Simulation summary

CuGeLa in I4₁md by DFT (r2SCAN) => occupation n_5d per La atom 2.1, DOS-weighted average of E − E_F over occupied La 5d states -2.27 eV, occupation n_4f per La atom 0.2, DOS-weighted average of E − E_F over occupied La 4f states -1.56 eV, occupation n_3d per Cu atom 9.7, DOS-weighted average of E − E_F over occupied Cu 3d states -3.30 eV
P₂Pt₂Sr in P4/nmm by DFT (r2SCAN) => occupation n_5d per Pt atom 9.0, DOS-weighted average of E − E_F over occupied Pt 5d states -4.04 eV, occupation n_3p per P atom 3.8, DOS-weighted average of E − E_F over occupied P 3p states -4.50 eV
Rh5Cu in P4/mmm by DFT (r2SCAN) => occupation n_4d per Rh atom 8.2, DOS-weighted average of E − E_F over occupied Rh 4d states -3.06 eV, occupation n_3d per Cu atom 9.7, DOS-weighted average of E − E_F over occupied Cu 3d states -2.76 eV
Ba₂CaZn₃ in Cmmm by DFT (r2SCAN) => occupation n_5p per Ba atom 6.0, DOS-weighted average of E − E_F over occupied Ba 5p states -14.02 eV, occupation n_3d per Zn atom 10, DOS-weighted average of E − E_F over occupied Zn 3d states -7.19 eV
Ba₂Cr₃La₃O₁₅Ti₂ in Cmmm by r2SCAN+U => occupation n_5p per Ba atom 5.9, VBM-referenced center of mass of the occupied Ba 5p partial DOS -11.27 eV, occupation n_5d per La atom 1.1, VBM-referenced center of mass of the occupied La 5d partial DOS -3.63 eV, occupation n_4f per La atom 0.2, VBM-referenced center of mass of the occupied La 4f partial DOS -2.56 eV
BaGa₁₂Pt₆ in R-3m by DFT (r2SCAN) => occupation n_5p per Ba atom 5.9, DOS-weighted average of E − E_F over occupied Ba 5p states -14.08 eV, occupation n_5d per Pt atom 8.9, DOS-weighted average of E − E_F over occupied Pt 5d states -4.23 eV, occupation n_4s per Ga atom 1.1, DOS-weighted average of E − E_F over occupied Ga 4s states -7.05 eV
AsNiRh in P4/nmm by DFT (r2SCAN) => occupation n_3d per Ni atom 8.9, DOS-weighted average of E − E_F over occupied Ni 3d states -2.32 eV, occupation n_4d per Rh atom 8.3, DOS-weighted average of E − E_F over occupied Rh 4d states -2.71 eV, occupation n_4s per As atom 1.6, DOS-weighted average of E − E_F over occupied As 4s states -13.00 eV
C₁₄H₁₀F₃NO in P-1 by r2SCAN+rVV10 => occupation n_2p per C atom 2.7, VBM-referenced center of mass of the occupied C 2p partial DOS -4.85 eV, occupation n_1s per H atom 0.7, VBM-referenced center of mass of the occupied H 1s partial DOS -5.83 eV, occupation n_2p per O atom 4.7, VBM-referenced center of mass of the occupied O 2p partial DOS -3.12 eV
Mg₁₄MnZn in P-6m2 by DFT (r2SCAN) => occupation n_3d per Mn atom 5.6, DOS-weighted average of E − E_F over occupied Mn 3d states -3.53 eV, occupation n_3d per Zn atom 10, DOS-weighted average of E − E_F over occupied Zn 3d states -7.40 eV
Ga₃GePt₁₂ in P4/mmm by DFT (r2SCAN) => occupation n_5d per Pt atom 8.9, DOS-weighted average of E − E_F over occupied Pt 5d states -3.49 eV, occupation n_4s per Ga atom 1.3, DOS-weighted average of E − E_F over occupied Ga 4s states -6.72 eV, occupation n_4p per Ga atom 2.1, DOS-weighted average of E − E_F over occupied Ga 4p states -5.00 eV
Ge₃La₂Pd₃ in Pmmn by DFT (r2SCAN) => occupation n_5d per La atom 2.0, DOS-weighted average of E − E_F over occupied La 5d states -2.40 eV, occupation n_4f per La atom 0.2, DOS-weighted average of E − E_F over occupied La 4f states -1.84 eV, occupation n_4d per Pd atom 9.2, DOS-weighted average of E − E_F over occupied Pd 4d states -3.45 eV
C4H4CuO6 in P21212 by r2SCAN+rVV10 => occupation n_2p per O atom 4.7, VBM-referenced center of mass of the occupied O 2p partial DOS -4.62 eV
Ag3RuBr2F6 in C2/m by DFT (r2SCAN) => occupation n_2p per F atom 5.5, VBM-referenced center of mass of the occupied F 2p partial DOS -4.90 eV
Cr₄GaTe₈ in F-43m by r2SCAN+rVV10 => occupation n_4s per Ga atom 1.2, DOS-weighted average of E − E_F over occupied Ga 4s states -7.52 eV, occupation n_4p per Ga atom 1.9, occupation n_3d per Cr atom 4.9, DOS-weighted average of E − E_F over occupied Cr 3d states -2.07 eV, occupation n_5s per Te atom 1.8
K3PaSi2O8 in P-3m1 by DFT (r2SCAN) => occupation n_3p per K atom 6.0, VBM-referenced center of mass of the occupied K 3p partial DOS -12.25 eV, occupation n_6d per Pa atom 1.7, VBM-referenced center of mass of the occupied Pa 6d partial DOS -3.98 eV, occupation n_5f per Pa atom 1.5, VBM-referenced center of mass of the occupied Pa 5f partial DOS -2.91 eV
AsCsCuNa in P2₁/m by r2SCAN+rVV10 => occupation n_5p per Cs atom 6.0, VBM-referenced center of mass of the occupied Cs 5p partial DOS -9.78 eV, occupation n_3d per Cu atom 9.8, VBM-referenced center of mass of the occupied Cu 3d partial DOS -2.25 eV, occupation n_4s per As atom 1.7, VBM-referenced center of mass of the occupied As 4s partial DOS -10.16 eV
LaLiRaS₃ in Pnma by r2SCAN+rVV10 => occupation n_5d per La atom 1.8, occupation n_4f per La atom 0.2, VBM-referenced center of mass of the occupied La 4f partial DOS -0.68 eV, occupation n_3p per S atom 5.1, VBM-referenced center of mass of the occupied S 3p partial DOS -1.12 eV
NbRuAs in P-62m by DFT (r2SCAN) => occupation n_4d per Nb atom 4.3, DOS-weighted average of E − E_F over occupied Nb 4d states -2.96 eV, occupation n_4d per Ru atom 7.3, DOS-weighted average of E − E_F over occupied Ru 4d states -2.94 eV, occupation n_4s per As atom 1.4, DOS-weighted average of E − E_F over occupied As 4s states -12.95 eV
pyrochlore F₆Hg₂Mn₂S by r2SCAN+U => occupation n_2p per F atom 5.8, VBM-referenced center of mass of the occupied F 2p partial DOS -4.57 eV
ordered Rb₂Ge₀.₅Si₀.₅Te₃ in P1 by r2SCAN+rVV10 => occupation n_4p per Rb atom 6.0, VBM-referenced center of mass of the occupied Rb 4p partial DOS -10.80 eV, occupation n_4s per Ge atom 1.4, VBM-referenced center of mass of the occupied Ge 4s partial DOS -9.05 eV, occupation n_4p per Ge atom 2.5, occupation n_3p per Si atom 2.5
CsRbSnTeSe2 in C2/m by r2SCAN+rVV10 => occupation n_5p per Cs atom 6.0, VBM-referenced center of mass of the occupied Cs 5p partial DOS -7.89 eV, occupation n_4p per Rb atom 6.0, VBM-referenced center of mass of the occupied Rb 4p partial DOS -10.56 eV, occupation n_5s per Sn atom 1.3, VBM-referenced center of mass of the occupied Sn 5s partial DOS -7.62 eV
Sc12Co6Sn in Im-3 by DFT (r2SCAN) => occupation n_3d per Sc atom 1.9, DOS-weighted average of E − E_F over occupied Sc 3d states -1.50 eV, occupation n_3d per Co atom 8.0, DOS-weighted average of E − E_F over occupied Co 3d states -1.92 eV, occupation n_5s per Sn atom 1.4, DOS-weighted average of E − E_F over occupied Sn 5s states -7.79 eV
LiPdPb in P63/mmc by DFT (r2SCAN) => occupation n_4d per Pd atom 9.4, DOS-weighted average of E − E_F over occupied Pd 4d states -3.01 eV, occupation n_6s per Pb atom 1.6, DOS-weighted average of E − E_F over occupied Pb 6s states -8.89 eV, occupation n_6p per Pb atom 2.8, DOS-weighted average of E − E_F over occupied Pb 6p states -2.76 eV
Cl₈Fe₃Li in C2/m by r2SCAN+U+rVV10 => occupation n_3d per Fe atom 6.1, VBM-referenced center of mass of the occupied Fe 3d partial DOS -4.45 eV, occupation n_3p per Cl atom 5.6, VBM-referenced center of mass of the occupied Cl 3p partial DOS -2.72 eV
AuBa₆Br₂I₃ in C2/m by r2SCAN+rVV10 => occupation n_5p per Ba atom 6.0, DOS-weighted average of E − E_F over occupied Ba 5p states -14.99 eV, occupation n_5d per Au atom 9.8, DOS-weighted average of E − E_F over occupied Au 5d states -4.69 eV, occupation n_5p per I atom 5.7, DOS-weighted average of E − E_F over occupied I 5p states -5.54 eV
PrMnSi2 in Cmcm by DFT (r2SCAN) => occupation n_5d per Pr atom 2.4, DOS-weighted average of E − E_F over occupied Pr 5d states -2.62 eV, occupation n_3d per Mn atom 5.7, DOS-weighted average of E − E_F over occupied Mn 3d states -2.73 eV, occupation n_3p per Si atom 3.0, DOS-weighted average of E − E_F over occupied Si 3p states -3.49 eV
C₁₄H₂₈CoNa₂O₂₀ in P-1 by r2SCAN+U+rVV10 => occupation n_3d per Co atom 7.2, VBM-referenced center of mass of the occupied Co 3d partial DOS -2.06 eV, occupation n_1s per H atom 0.4, VBM-referenced center of mass of the occupied H 1s partial DOS -7.03 eV, occupation n_2p per C atom 2.5, VBM-referenced center of mass of the occupied C 2p partial DOS -5.17 eV
Co₂CrOs in Cmcm by DFT (r2SCAN) => occupation n_3d per Cr atom 5.0, DOS-weighted average of E − E_F over occupied Cr 3d states -2.51 eV, occupation n_3d per Co atom 7.8, DOS-weighted average of E − E_F over occupied Co 3d states -2.45 eV, occupation n_5d per Os atom 7.0, DOS-weighted average of E − E_F over occupied Os 5d states -3.42 eV
P₂S₇Tl₂Yb in C2/m by r2SCAN+rVV10 => occupation n_3p per P atom 2.9, occupation n_3p per S atom 4.5, VBM-referenced center of mass of the occupied S 3p partial DOS -2.22 eV
C₁₂H₈N₄O₉ in P-1 by r2SCAN+rVV10 => occupation n_2p per N atom 2.2, VBM-referenced center of mass of the occupied N 2p partial DOS -7.39 eV
NiInNbSe3 in P21/m by DFT (r2SCAN) => occupation n_3d per Ni atom 8.8, DOS-weighted average of E − E_F over occupied Ni 3d states -2.14 eV, occupation n_5s per In atom 1.8, DOS-weighted average of E − E_F over occupied In 5s states -4.02 eV, occupation n_5p per In atom 1.1, occupation n_4d per Nb atom 4.1
Au₂C₂NbTi₃ in P3m1 by DFT (r2SCAN) => occupation n_3d per Ti atom 2.8, DOS-weighted average of E − E_F over occupied Ti 3d states -2.42 eV, occupation n_4d per Nb atom 4.1, DOS-weighted average of E − E_F over occupied Nb 4d states -2.94 eV, occupation n_5d per Au atom 9.6, DOS-weighted average of E − E_F over occupied Au 5d states -4.74 eV